Computed values

crystal	symmetry	functional	plasma energy of the free electrons [eV]	observed
HfNi2B2	C2/c	r2SCAN, from the optical spectrum	2.99	-
TaAu3	I4/mmm	r2SCAN, from the optical spectrum	4.38	-
Sc3AgGa2	P-3m1	r2SCAN, from the optical spectrum	2.68	-
NbW4Si10	I4/mmm	r2SCAN, from the optical spectrum	3.07	-
Zr3P	P42/n	r2SCAN, from the optical spectrum	1.54	-
tetragonal tungsten disilicide	I4/mmm	r2SCAN, from the optical spectrum	2.72	plasma energy 1.8 eV (along c, optical)
HfPd2Cd	Fm-3m	r2SCAN, from the optical spectrum	5.68	-
PaSc	P-6m2	r2SCAN+rVV10, from the optical spectrum	4.90	-
KSrCu2Te4	I4mm	r2SCAN+rVV10, from the optical spectrum	4.84	-
ZrTi3N	Cmcm	r2SCAN, from the optical spectrum	2.53	-
Ta2Cu	I4/mmm	r2SCAN, from the optical spectrum	5.13	-
Y3Ge3Si2	P-62m	r2SCAN, from the optical spectrum	3.56	-
Zr2CuSb3	P21/m	r2SCAN+rVV10, from the optical spectrum	2.24	-
HfZr5N3	Cmmm	r2SCAN+rVV10, from the optical spectrum	3.91	-
Zr7N8	P-1	r2SCAN+rVV10, from the optical spectrum	4.54	-
PdTe5	P2/m	r2SCAN, from the optical spectrum	4.57	-